PW91 gives trigonal CuNi2 (space group P-3m1, no. 164) a density of states N(E) averaged over approximately EF ± 0.4 eV of 1.193 states/eV per atom, a spin polarization near EF of -48.66 % and a maximum atom-resolved spin moment of 0.670 μB.